N12 run on NbRh2 [P63/mmc] finished: formation energy = -0.43 eV/atom
PBEsol run on Cu5Nb [Cmmm, No. 65] finished: formation energy = 0.11 eV/atom
rMS-RPBEl run on AlO6Pb2Ta [R-3, No. 148] finished: formation energy = -2.01 eV/atom
HSE06 run on MnSc2O [R3m] finished: formation energy = -1.43 eV/atom
r²SCAN+SOC run on ordered MgSn0.75Ge0.25N2 [P1, No. 1] (remark: doubtful: it includes the strain energy of another functional's geometry) finished: formation energy = -0.55 eV/atom
LDA run on Li2Mg2SbAs [P4mm] finished: formation energy = -0.57 eV/atom
HSE06 run on Ge2InKO6 [C2/c, No. 15] finished: formation energy = -1.77 eV/atom
r²SCAN+D3(BJ) run on YZnNS [R-3m] finished: formation energy = -1.11 eV/atom
PBEsol run on GaAlP2 [C2/m] finished: formation energy = -0.30 eV/atom
PET-OMAD-S (machine-learned potential) run on Ag2CaS4Si [I-42m, No. 121] finished: formation energy = -0.83 eV/atom
r2SCAN run on Au2BeSe4Si [I-42m, No. 121] finished: formation energy = -0.26 eV/atom
TM run on Fe5Sn [Cmmm] (remark: doubtful: it includes the strain energy of another functional's geometry) finished: formation energy = 0.05 eV/atom
PBEsol run on Li3Zn [Pm-3m, No. 221] finished: formation energy = -0.06 eV/atom
GAM run on AgAuZnGeTe4 [I-4] finished: formation energy = -0.13 eV/atom
PBEsol run on Ag4Si [I-42m, No. 121] finished: formation energy = 0.07 eV/atom
PBEsol run on Pb3Se2Te [P21/m] finished: formation energy = -0.48 eV/atom